Crystal	System	Method	Remark	Zn 2p core-level shift (CLS) from the mean Zn binding energy in the pristine film [eV]
amorphous InGaZnO4 (cooled at 270 K/ps)	Zn atom (neighbours O at 1.89, 2.01, 2.01 and 2.14 Å; nearest metal Zn at 2.72 Å; 2.88 Å from the defect) at interstitial H (charge +1; as a hydroxyl; nearest metals In at 2.6 Å, In at 2.7 Å, In at 2.8 Å, Ga at 2.8 Å and Zn at 2.9 Å)	r2SCAN ΔSCF	not checked against measurements; a learned potential made the glass; includes a lasting rearrangement of the glass; without the cell's charged background, about 0.2 eV higher per unit of positive charge	0.32